DFT results

## low-density non-crystalline InGaZnO₄ (mass density 4.75 g/cm³), hydroxyl's H at interstitial H (charge -1; with two electrons trapped on metals)
HSE06 on r2SCAN geometries results
remark: such values missed their lab check, which had only other elements; a learned potential made the glass; some sites may ionize in a larger cell; some sites aren't minima in HSE06; some sites include a lasting rearrangement of the glass; most sites are probably less stable than at charge +1
²H nuclear quadrupole coupling constant C_Q (mean absolute value, 34 sites): 0.258 MHz
²H nuclear quadrupole coupling constant C_Q (absolute value, minimum over 34 sites): 0.161 MHz
max. absolute ²H QCC (C_Q, 34 sites): 0.321 MHz
spread (1 s.d.) in the absolute value of the nuclear quadrupole coupling constant C_Q of ²H among 34 sites: 0.048 MHz

## indium zinc oxide (amorphous, 5 In per 1 Zn), hydroxyl's H at interstitial H (charge -1; with two electrons trapped on metals)
LAK on r2SCAN geometries results
remark: such values missed their lab check, which had only other elements; a learned potential made the glass; most sites may ionize in a larger cell; some sites aren't minima in HSE06; most sites include a lasting rearrangement of the glass; most sites are probably less stable than at charge +1
²H nuclear quadrupole coupling constant C_Q (mean absolute value, 29 sites): 0.212 MHz
²H nuclear quadrupole coupling constant C_Q (absolute value, minimum over 29 sites): 0.096 MHz
max. absolute ²H QCC (C_Q, 29 sites): 0.284 MHz
spread (1 s.d.) in the absolute value of the nuclear quadrupole coupling constant C_Q of ²H among 29 sites: 0.054 MHz
mean abs(C_Q) for ²H over the 7 sites whose O is coordinated to 2 In + 1 Zn: 0.199 MHz
⟨abs(C_Q)⟩ of ²H over 12 sites whose O is bonded to 3 In: 0.225 MHz

## amorphous InGaZnO_x (In/Ga/Zn molar ratio 5/1/3), H on metal at an O vacancy holding one H (charge +1)
HSE06 on r2SCAN geometries results
remark: such values missed their lab check, which had only other elements; a learned potential made the glass; some sites aren't minima in HSE06; some sites include a lasting rearrangement of the glass
magnitude of the ²H quadrupole coupling constant C_Q (e²qQ/h), mean of 3 sites bonded to 1 In and 1 Zn: 0.058 MHz

## amorphous In-Ga-Zn oxide (In:Ga:Zn = 3:1:1), hydroxyl's H at interstitial H (charge -1; with two electrons trapped on metals)
HSE06 on r2SCAN geometries results
remark: such values missed their lab check, which had only other elements; a learned potential made the glass; most sites may ionize in a larger cell; some sites aren't minima in HSE06; most sites include a lasting rearrangement of the glass; most sites are probably less stable than at charge +1
mean abs(C_Q) for ²H over the 4 sites whose O is coordinated to 1 In + 2 Zn: 0.208 MHz

## amorphous Ga₂O₃ (a-Ga₂O₃), H on metal at interstitial H (charge -1)
LAK on r2SCAN geometries results
remark: such values missed their lab check, which had only other elements; a learned potential made the glass; some sites aren't minima in HSE06; some sites include a lasting rearrangement of the glass; most sites probably have a lower form
²H nuclear quadrupole coupling constant C_Q (mean absolute value, 33 sites): 0.080 MHz
²H nuclear quadrupole coupling constant C_Q (absolute value, minimum over 33 sites): 0.044 MHz
max. absolute ²H QCC (C_Q, 33 sites): 0.109 MHz
spread (1 s.d.) in the absolute value of the nuclear quadrupole coupling constant C_Q of ²H among 33 sites: 0.016 MHz
⟨abs(C_Q)⟩ of ²H over 17 sites bonded to 1 Ga: 0.084 MHz
⟨abs(C_Q)⟩ of ²H over 16 sites bonded to 2 Ga: 0.075 MHz

## indium zinc oxide (amorphous, 1 In per 2 Zn), H on metal at an O vacancy holding one H (charge +1)
HSE06 on r2SCAN geometries results
remark: such values missed their lab check, which had only other elements; a learned potential made the glass; some sites include a lasting rearrangement of the glass
²H nuclear quadrupole coupling constant C_Q (mean absolute value, 21 sites): 0.049 MHz
²H nuclear quadrupole coupling constant C_Q (absolute value, minimum over 21 sites): 0.030 MHz
max. absolute ²H QCC (C_Q, 21 sites): 0.066 MHz
spread (1 s.d.) in the absolute value of the nuclear quadrupole coupling constant C_Q of ²H among 21 sites: 0.010 MHz
magnitude of the ²H quadrupole coupling constant C_Q (e²qQ/h), mean of 4 sites bonded to 1 In and 1 Zn: 0.048 MHz
magnitude of the ²H quadrupole coupling constant C_Q (e²qQ/h), mean of 4 sites bonded to 1 In and 2 Zn: 0.042 MHz

## amorphous InGaZnO_x (In/Ga/Zn molar ratio 3/2/1), H on metal at an O vacancy holding one H (charge -1; with two electrons trapped on metals)
HSE06 on r2SCAN geometries results
remark: such values missed their lab check, which had only other elements; a learned potential made the glass; most sites may ionize in a larger cell; some sites include a lasting rearrangement of the glass; most sites are probably less stable than at charge +1
²H nuclear quadrupole coupling constant C_Q (mean absolute value, 32 sites): 0.066 MHz
²H nuclear quadrupole coupling constant C_Q (absolute value, minimum over 32 sites): 0.024 MHz
max. absolute ²H QCC (C_Q, 32 sites): 0.105 MHz
spread (1 s.d.) in the absolute value of the nuclear quadrupole coupling constant C_Q of ²H among 32 sites: 0.016 MHz
⟨abs(C_Q)⟩ of ²H over 3 sites bonded to 2 Ga: 0.070 MHz
magnitude of the ²H quadrupole coupling constant C_Q (e²qQ/h), mean of 7 sites bonded to 1 Ga and 1 Zn: 0.079 MHz